DFT results

Sc8Hf3TaN12 (P63/mmc) | r2SCAN meta-GGA | net moment: 0.00 μB/atom
Cu3 Pd1 Zn4 (I4/mmm, no. 139) | r2SCAN meta-GGA | net moment: 0.00 μB/atom
H6 N2 Sr1 Te1 (C2/c, no. 15) | r2SCAN+rVV10 | net moment: 0.00 μB/atom
Ni3 O16 Zn10 (P2/m, no. 10) | r2SCAN+U | net moment: 0.00 μB/atom
gallium orthovanadate (P3₁21, no. 152) | r2SCAN meta-GGA | net moment: 0.00 μB/atom
disodium tetrasulfide (I4̄2d, no. 122) | r2SCAN+rVV10 | net moment: 0.00 μB/atom
Bi1 La3 S6 (Pmn2₁, no. 31) | r2SCAN meta-GGA | net moment: 0.00 μB/atom
cubic germanium(II) sulfide (Fm3̄m, no. 225) | r2SCANh | net moment: 0.00 μB/atom
Ge1 Te1 Zr1 (P4/nmm, no. 129) | r2SCAN meta-GGA | net moment: 0.00 μB/atom
Cs3In2As3 (C2/m) | r2SCAN+rVV10 | net moment: 0.00 μB/atom
Li3Cu3SeS2 (Cmcm) | r2SCAN+rVV10 | net moment: 0.00 μB/atom
Ba1 Mg2 O7 Si2 (Cmcm, no. 63) | r2SCAN meta-GGA | net moment: 0.00 μB/atom
Li1 Mg1 N7 Nb4 Zn1 (R3m, no. 160) | r2SCAN meta-GGA | net moment: 0.00 μB/atom
In1 K1 Si1 Te4 (I222, no. 23) | r2SCAN meta-GGA | net moment: 0.00 μB/atom
Li2Ag3ReO6 (C2/m) | HSE06 hybrid DFT | net moment: 0.00 μB/atom
Mo1 Nb3 O12 Pb1 Rb1 (R3m, no. 160) | r2SCAN meta-GGA | net moment: 0.00 μB/atom
Bi2 In1 Te4 (R3̄m, no. 166) | optB86b-vdW | net moment: 0.00 μB/atom
CaPbLuTaO6 (P21) | r2SCAN meta-GGA | net moment: 0.00 μB/atom
Hg2 I2 Te1 (P2₁3, no. 198) | r2SCAN+rVV10 | net moment: 0.00 μB/atom
Hf1 Lu4 O14 Ti3 (Cm, no. 8) | r2SCAN+U | net moment: 0.00 μB/atom
Cs5 Se6 V2 (P1, no. 1) | r2SCAN meta-GGA (remark: the magnetic order is undecided) | net moment: 0.00 μB/atom
Bi1 Cs2 Li1 (P6₃/mmc, no. 194) | HSE06+D3 | net moment: 0.00 μB/atom
Ba1 Co1 O2 (P3₁21, no. 152) | r2SCAN+U | net moment: 0.00 μB/atom
Cs1 In1 Sb4 (C2/c, no. 15) | r2SCAN+rVV10 | net moment: 0.00 μB/atom
Ca1 F24 Ni8 (R32, no. 155) | r2SCAN meta-GGA | net moment: 0.30 μB/atom
Ba3Ag4Ga4 (Immm) | r2SCAN meta-GGA | net moment: 0.00 μB/atom
zirconium tritelluride (P2₁/m, no. 11) | r2SCAN+rVV10 | net moment: 0.00 μB/atom
Ca1 Na10 O16 Pd1 Sc6 (C2/m, no. 12) | r2SCAN meta-GGA | net moment: 0.00 μB/atom
Ag1 Ca1 F1 Te1 (P4/nmm, no. 129) | r2SCAN meta-GGA | net moment: 0.00 μB/atom
Ba3ZrSnO6 (R-3) | r2SCAN meta-GGA | net moment: 0.00 μB/atom
NaTaS2 (P63/mmc) | r2SCAN meta-GGA | net moment: 0.00 μB/atom
Ba4 Bi3 O12 Pb1 (R3̄, no. 148) | r2SCAN+rVV10 | net moment: 0.00 μB/atom